Simulation summary

Crystal	lab value	Theory	Remark	Result
a-HfO₂/crystalline Ta₃TiN₄ interface	-	r²SCAN with HSE06 band edges	a learned potential made the glass; doubtful	hole barrier height 2.897 eV
a-HfO₂/largely disordered PtTl interface, with 4.5 interfacial O atoms per nm²	-	r²SCAN with HSE06 band edges	a learned potential made the glass; doubtful	hole barrier height 2.275 eV
a-Al₂O₃/crystalline NbRh interface, with 2 interfacial O atoms per nm²	-	r²SCAN with HSE06 band edges	a learned potential made the glass; doubtful	hole barrier height 3.705 eV
a-ZrO₂/Nb₃Ta interface	-	r²SCAN with HSE06 band edges	a learned potential made the glass; doubtful	hole barrier height 3.982 eV
a-ZrO₂/largely disordered NbNi interface, with 4.5 interfacial O atoms per nm²	-	r²SCAN with HSE06 band edges	a learned potential made the glass; doubtful	hole barrier height 3.935 eV
4H-SiC channel with an a-P₂Zr₂O₉ dielectric	-	r²SCAN with hybrid band edges	a learned potential made the glass	valence band discontinuity (barrier for holes) 2.586 eV
GaN channel with an a-Sn₂Ta₂O₉ dielectric	-	r²SCAN with hybrid band edges	a learned potential made the glass	valence band discontinuity (barrier for holes) 1.181 eV
GaN(0001) channel with an a-SiO₂ dielectric	the interface of GaN with SiO2: valence band offset = 2 eV (GaN's edge is the higher, plasma oxidation of Si, XPS)	r²SCAN with dielectric-dependent hybrid r²SCAN band edges	a learned potential made the glass; doubtful; this method missed its lab check	valence band discontinuity (barrier for holes) 2.14 eV
a-ZrO₂/crystalline Ti₃Zn interface, with 2 interfacial O atoms per nm²	-	r²SCAN with HSE06 band edges	a learned potential made the glass; doubtful	hole barrier height 4.207 eV
4H-SiC channel with an a-B₀.₉Ti₀.₁O₁.₅₅ dielectric	-	r²SCAN with hybrid band edges	a learned potential made the glass	valence band discontinuity (barrier for holes) 3.304 eV
GaN channel with an a-ScYO₃ dielectric	-	r²SCAN with hybrid band edges	a learned potential made the glass	valence band discontinuity (barrier for holes) 1.239 eV
a-Al₂O₃/crystalline Au₃Cu interface, with 7 interfacial O atoms per nm²	-	r²SCAN with HSE06 band edges	a learned potential made the glass; doubtful	hole barrier height 1.806 eV
a-HfO₂/largely disordered Ca₃Ru interface, with 4.5 interfacial O atoms per nm²	-	r²SCAN with HSE06 band edges	a learned potential made the glass; doubtful	hole barrier height 4.526 eV
a-Al₂O₃/largely disordered Pt₃La interface, with 4.5 interfacial O atoms per nm²	-	r²SCAN with HSE06 band edges	a learned potential made the glass; doubtful	hole barrier height 3.503 eV
a-HfO₂/largely disordered ScV interface, with 2 interfacial O atoms per nm²	-	r²SCAN with HSE06 band edges	a learned potential made the glass; doubtful	hole barrier height 4.562 eV
a-Al₂O₃/BeNi interface	-	r²SCAN with HSE06 band edges	a learned potential made the glass; doubtful	hole barrier height 4.398 eV
crystalline WAlN2 on amorphous ZrO2 with 7 O/nm² between them	-	r²SCAN with HSE06 band edges	a learned potential made the glass; doubtful	hole barrier height 3.458 eV
a-HfO₂/largely disordered CuNb interface, with 2 interfacial O atoms per nm²	-	r²SCAN with HSE06 band edges	a learned potential made the glass; doubtful	hole barrier height 3.995 eV
a-HfSiO₄/crystalline MoTc interface	-	r²SCAN with HSE06 band edges	a learned potential made the glass; doubtful	hole barrier height 4.42 eV
amorphous SiO2 on diamond(111)	-	r²SCAN with HSE06 band edges	a learned potential made the glass; this method missed its lab check	valence band discontinuity (barrier for holes) 2.58 eV; internal photoemission threshold 3.98 eV
Mg on amorphous HfO2	-	r²SCAN with HSE06 band edges	a learned potential made the glass; doubtful	hole barrier height 4.643 eV
a-Al₂O₃/crystalline Hf₃ScN₄ interface, with 7 interfacial O atoms per nm²	-	r²SCAN with HSE06 band edges	a learned potential made the glass; doubtful	hole barrier height 3.421 eV
a-HfO₂/crystalline Al₃Nb interface, with 4.5 interfacial O atoms per nm²	-	r²SCAN with HSE06 band edges	a learned potential made the glass; doubtful	hole barrier height 4.348 eV
GaN channel with an a-Hf₀.₆P₀.₄O₂.₂ dielectric	-	r²SCAN with hybrid band edges	a learned potential made the glass	valence band discontinuity (barrier for holes) 1.54 eV
a-ZrO₂/Ru₃Rh interface	-	r²SCAN with HSE06 band edges	a learned potential made the glass; doubtful	hole barrier height 3.433 eV
a-Al₂O₃/crystalline Zr₃Lu interface, with 2 interfacial O atoms per nm²	-	r²SCAN with HSE06 band edges	a learned potential made the glass; doubtful	hole barrier height 4.862 eV
a-Al₂O₃/crystalline HfTaN₂ interface	-	r²SCAN with HSE06 band edges	a learned potential made the glass; doubtful	hole barrier height 3.662 eV
a-ZrO₂/Ga₃Co interface	-	r²SCAN with HSE06 band edges	a learned potential made the glass; doubtful	hole barrier height 3.938 eV
amorphous Ga0.8B0.2O1.09N0.27 on 4H-SiC	-	r²SCAN with hybrid band edges	a learned potential made the glass	valence band discontinuity (barrier for holes) 1.614 eV
amorphous Sc0.7Al0.3O1.5 on GaN	-	r²SCAN with hybrid band edges	a learned potential made the glass	valence band discontinuity (barrier for holes) 1.247 eV
a-Al₂O₃/largely disordered BeW interface, with 4.5 interfacial O atoms per nm²	-	r²SCAN with HSE06 band edges	a learned potential made the glass; doubtful	hole barrier height 4.012 eV
GaN channel with an a-Ge₀.₆B₀.₄O₁.₈ dielectric	-	r²SCAN with hybrid band edges	a learned potential made the glass	valence band discontinuity (barrier for holes) 2.983 eV